Calculations on F on O's site in amorphous InGaZnO4 of low density (5.53 g/cm³) (charge +1, as a fluoride ion, with F bonded to Zn at 2.07 Å, In at 2.16 Å, In at 2.55 Å) with r2SCAN (remark: a learned potential made the glass) yield a wavenumber of the highest harmonic normal mode of the defect in a frozen host of 391 cm-1 and a net Bader charge of that fluorine atom of -0.80 e.
With rev-vdW-DF2, we obtain for the reaction Sc(acac)* → Sc* + acac* on Al/Sc-terminated Al3Sc(111) (acac: acetylacetonate) (remark: an earlier saddle may be higher) a scandium-carbon distance in the activated complex (bond being broken) of 3.76 angstrom, an absolute value of the transition-state imaginary frequency, frozen slab of 80 cm-1, a Q_ads^TS (Bader, net) of -0.77 e and a ZPE correction to the forward barrier of -0.06 eV.
Calculations on Fᵢ-Oᵢ in 4H-silicon carbide (minimum-energy configuration at every charge state) with r2SCAN (remark: not checked against measurements) yield a lowest diagonal component of the elastic dipole tensor in its principal axes, for charge state -1 and a Fermi level at the valence band edge (positive if it swells the crystal) of 10.1 eV, an intermediate principal value of the force dipole tensor (elastic dipole, positive for dilation of the crystal) in the -1 charge state, E_F at the valence band top of 15.1 eV and a P_max(q = -1, E_F = E_VBM), largest eigenvalue of the elastic dipole tensor (positive = expansion) of 45.3 eV.
Calculations on an O vacancy with added NH near the interface of amorphous HfO2 on amorphous In2O3 (0.6 Å into the amorphous In2O3 from interface 1) with HISS (remark: one site in one model; a metastable level in HSE06; the glass itself may hold the carrier; the passivant doesn't stay bonded at the defect; includes a wider rearrangement of the stack; the same calculation in HSE06 missed its lab check) yield a (+4/+3) charge transition level above the VBM of amorphous In₂O₃ of 2.50 eV.
Calculations on bis(acetylacetonato)dicarbonylruthenium adsorbed on clean Ru(0001) surface (1.57 nm² periodic slab model) with r2SCAN+rVV10 (remark: the adsorbed molecule has a nearly broken bond) yield a non-dissociative adsorption energy (negative if bound) of -4.32 eV.
Calculations on Ge on Al's site next to interstitial O in alpha-Al2O3 in R-3c (charge -1, atom: Ge with 7 O at 1.86 to 2.27 Å, part of the defect) with PBEsol ΔSCF on r2SCAN geometries (remark: such values missed their lab check) yield a Ge 2p BE shift referenced to the germanium-on-aluminum defect with charge +1 of -0.98 eV.
Calculations on the etch step (*O)2SiF2 + HF(g) + H2O(g) → (*O)SiF3 + *OH + H2O(g) (HF breaking the Si-O back bond, with H2O as the proton's relay; once the site has reacted with 1 HF) on low-cristobalite SiO₂(101) with 4.9 F per nm² (in-plane supercell area: 1.63 nm2) with r2SCAN+rVV10 yield a silicon-fluorine distance in the transition-state geometry, for the bond that forms of 1.71 angstrom, a O-H distance at the transition state (a bond that the reaction forms, shorter of two) of 0.99 Å, a O-H distance at the transition state (a bond that the reaction forms, longer of two) of 1.35 Å, an interatomic F-H distance in the activated complex (bond cleaved by the reaction) of 1.65 angstrom, an interatomic O-H distance in the activated complex (bond cleaved by the reaction) of 1.11 angstrom and an interatomic Si-O distance in the activated complex (bond cleaved by the reaction) of 1.74 angstrom.
Calculations on silicon-doped ZrO₂ in the polar Pca2_1 phase, Si on 3.12% of cation sites (cell and ions relaxed to zero stress, single Zr₃₁SiO₆₄ SQS cell) with PBEsol (remark: not checked against measurements) yield a computed band gap (counting any defect levels) of 3.8 eV.